Q: What does HSE06 give for interstitial Ag in FeSi-type RuSi (P213) (remark: a lower state may be missing; this method missed its lab check)?
A: The lowest value of q among the stable charge states is -1 e.

Q: What does DD-RSH-CAM give for Mgᵢ in ordered Ga₀.₅Al₀.₅Sb (P4̄m2, no. 115) (ordered alloy) (remark: a further charge may be stable; a lower state may be missing; the guest may have taken a host atom's site; this method missed its lab check)?
A: The lowest value of q among the stable charge states is 0.00 e.

Q: What does DD-RSH-CAM give for Nb on Cd's site in zinc-blende CdTe (F-43m)?
A: The lowest value of q among the stable charge states is 0.00 e.

Task: estimate the HSE06 result for Ga on Ca's site in CaF2 (Fm-3m) (remark: a charge may not be stable; this method missed its lab check).
Answer: lowest value of q among the stable charge states -4 e

Task: estimate the r²SCAN+rVV10 with HSE06 band edges result for a substitutional vanadium impurity at the antimony site in stibnite Sb₂S₃ (4c Wyckoff site, 5 S neighbors, mean distance 2.70 Å) (remark: a charge may not be stable; a further charge may be stable; this method missed its lab check).
Answer: lowest value of q among the stable charge states -4 e

Q: What does DD-RSH-CAM give for Si_Te in Bi₃SbTe₆ (R3̄m, no. 166) (ordered alloy, 6c site with 3 Bi nearest neighbors at an average distance of 3.07 Å) (remark: this method missed its lab check)?
A: The lowest value of q among the stable charge states is -2 e.

Q: What does r²SCAN with HSE06 band edges give for a substitutional vanadium impurity at the indium site in ordered In₀.₂₅Al₀.₇₅As (P4̄3m, no. 215) (ordered alloy) (remark: this method missed its lab check)?
A: The lowest value of q among the stable charge states is -1 e.

Task: estimate the DD-RSH-CAM result for Niᵢ in rhombohedral LaAlO₃ (remark: a lower state may be missing; a further charge may be stable; this method missed its lab check).
Answer: lowest value of q among the stable charge states 0.00 e

Q: What does HSE06 give for Sb on Zn's site in Zn4SeS3 (P-43m) (an ordered alloy)?
A: The lowest value of q among the stable charge states is -1 e.

Q: What does DD-RSH-CAM give for Ir_Ta in orthorhombic Ta₃N₅ (8f Wyckoff site, 6 N neighbours, mean distance 2.09 Å)?
A: The lowest value of q among the stable charge states is -2 e.

Q: What does HSE06 give for Ge on Zr's site in PbZrO3 (Pbam) (remark: a further charge may be stable)?
A: The lowest value of q among the stable charge states is -2 e.

Q: What does r²SCAN with HSE06 band edges give for Re_Zn in ordered Mg₀.₁₂₅Zn₀.₈₇₅Se (F4̄3m, no. 216) (alloy with ordered site occupancy, 4b crystallographic site with 4 adjacent selenium atoms, 2.47 Å away on average)?
A: The lowest value of q among the stable charge states is 0.00 e.